Formula, Case, Method, Remark, Φ_bare [eV]
clean Al(111), "ordered monolayer of the amine C18H39N (R-NH2 → RNH2*, R = octadecyl), 1-molecule cell, 3.63 molecules/nm²", BEEF-vdW on rev-vdW-DF2 geometries, not checked against measurements, 4.29
clean Rh(111), "ordered monolayer of the phosphonic acid C4H11O3P (R-PO(OH)2 → RPO3* + H2, R = butyl), 1-molecule cell, 4.02 molecules/nm²", optB88-vdW on rev-vdW-DF2 geometries, not checked against measurements; noisy by about 0.05 eV, 5.46